Simulation summary

At the Stillinger-Weber (force field) level, Cd3Zn2Te5 [Cm] shows a V/N of 31.6 A^3/atom.
According to HSE06, ScCoPt2 [P4/mmm] (remark: doubtful) has a V/N of 15.3 A^3/atom.
At the PET-OMat-S (machine-learned potential) level, A15 Nb3Al [Pm-3n] shows a V/N of 17.7 A^3/atom.
At the MACE-MPA-0 (machine-learned potential) level, AuLi4 [I4/m] shows a V/N of 16.4 A^3/atom.
At the PBEsol level, Ni3CuAl2 [Cmmm] shows a V/N of 11.4 A^3/atom.
According to HSE06, KHCl2 [C2/m] has a V/N of 31.5 A^3/atom.
According to PET-OMAD-S (machine-learned potential), RuGeSi [P4/nmm] has a V/N of 14.9 A^3/atom.
According to r2SCAN+D3(BJ), Sn5S8Se2 [C2/m] has a V/N of 23.7 A^3/atom.